Computed values

bare 4H-SiC(11-20), recoil ejection of C from the surface, 10.97 eV primary knock-on atom C in the topmost position, 3 C–Si bonds to the slab, directed along the normal toward vacuum, 1.07 nm² cell, 0 K, one simulation by r2SCAN molecular dynamics -> magnetic moment within the C's atomic spheres (at 55.41 fs) 1.00 μB